Computed values

## MgNb2Co2 [P4/mbm, No. 127]
DFT-r2SCAN results
elastic modulus c11: 219 GPa
elastic modulus c12: 124 GPa
elastic modulus c13: 91.9 GPa
elastic modulus c33: 269 GPa
elastic modulus c44: 66.9 GPa
elastic modulus c66: 91.1 GPa

## La2Ir4Ge3P [P-4m2, No. 115]
DFT-r2SCAN results
elastic modulus c11: 260 GPa
elastic modulus c12: 119 GPa
elastic modulus c13: 119 GPa
elastic modulus c33: 256 GPa
elastic modulus c44: 73.5 GPa
elastic modulus c66: 60.5 GPa

## Ga4SnS7 [Pc, No. 7]
DFT-r2SCAN results
elastic modulus c11: 86.1 GPa
elastic modulus c12: 18.0 GPa
elastic modulus c13: 11.6 GPa
elastic modulus c22: 64.7 GPa
elastic modulus c23: 15.3 GPa
elastic modulus c33: 71.9 GPa

## BaMgZn2Si2 [P-3m1, No. 164]
DFT-r2SCAN results
elastic modulus c11: 139 GPa
elastic modulus c12: 37.5 GPa
elastic modulus c13: 30.4 GPa
elastic modulus c33: 75.1 GPa
elastic modulus c44: 33.3 GPa
elastic modulus c14: 19.9 GPa

## CaMgAsBr [R-3m, No. 166]
r2SCAN+rVV10 results
elastic modulus c11: 78.6 GPa
elastic modulus c12: 26.2 GPa
elastic modulus c13: 13.7 GPa
elastic modulus c33: 32.5 GPa
elastic modulus c44: 12.4 GPa
elastic modulus c14: -0.8 GPa

## CuZn3InS5 [P1, No. 1]
DFT-r2SCAN results
elastic modulus c45: 0.1 GPa
elastic modulus c46: 0.0 GPa
elastic modulus c56: 0.0 GPa

## Th7Fe3 [P63mc]
DFT-r2SCAN results
elastic modulus c11: 86.6 GPa
elastic modulus c12: 45.8 GPa
elastic modulus c13: 44.2 GPa
elastic modulus c33: 98.0 GPa
elastic modulus c44: 14.5 GPa

## Mg2VO3 [Immm]
r2SCAN+U results
elastic modulus c11: 326 GPa
elastic modulus c12: 80.3 GPa
elastic modulus c13: 96.1 GPa
elastic modulus c22: 350 GPa
elastic modulus c23: 85.4 GPa
elastic modulus c33: 358 GPa

## Sr3Mg2Au4 [C2/m, No. 12]
DFT-r2SCAN results
elastic modulus c44: 21.3 GPa
elastic modulus c55: 19.9 GPa
elastic modulus c66: 28.6 GPa
elastic modulus c15: 1.5 GPa
elastic modulus c25: -3.8 GPa
elastic modulus c35: -3.4 GPa

## HfFe4Ge6 [I-42m]
DFT-r2SCAN results
elastic modulus c11: 271 GPa
elastic modulus c12: 34.7 GPa
elastic modulus c13: 67.2 GPa
elastic modulus c33: 232 GPa
elastic modulus c44: 93.1 GPa
elastic modulus c66: 73.2 GPa

## Co2OF3 [Imma]
r2SCAN+U results
elastic modulus c44: 7.9 GPa
elastic modulus c55: 63.8 GPa
elastic modulus c66: 44.6 GPa

## InAl2F9 [P321, No. 150]
DFT-r2SCAN results
elastic modulus c11: 62.1 GPa
elastic modulus c12: -30.9 GPa
elastic modulus c13: 31.4 GPa
elastic modulus c33: 173 GPa
elastic modulus c44: 69.8 GPa
elastic modulus c14: -27.1 GPa